Q: What does RPBE//r²SCAN+rVV10 give for the reaction O-Hf(C5H5)(NMe2)2* + H → O-Hf(C5H5)(NMe2)(NMeCH2)* + H2 (hydrogen abstraction by a radical; following O-H* + HfCp(NMe2)3 → O-Hf(C5H5)(NMe2)2* + HNMe2; the grafted Hf is bonded to one O of the surface) on α-cristobalite SiO2(101) with 4.9 Q3 silanols (single Si-OH) per nm² (1.63 nm² cell) (remark: not checked against measurements)?
A: The E_ads of the unreacted molecule (negative = bound) is 0.05 eV, the energy of the separated products relative to the separated reactants is -0.74 eV, the ΔE_rxn from the separated reactants to the adsorbed products, prior to desorption is -0.71 eV and the E_des (product) is -0.02 eV.